First-principles data

With r2SCAN+rVV10, we obtain for a slab model of the tetragonal HfO<sub>2</sub> (101) surface (P42/nmc, free-standing, 6 cation layers) (indexed on a 3.6 × 3.6 × 5.2 Å cell, bare, doped with 1 La for Hf and 1 F for O per 45 Å² cell, dopants in the outermost cation layer) (remark: not checked against measurements; the doped film is only metastable) a shortest distance from La to F of 3.58 Å and a mean change in the bond vectors far from the dopants of 0.01 Å.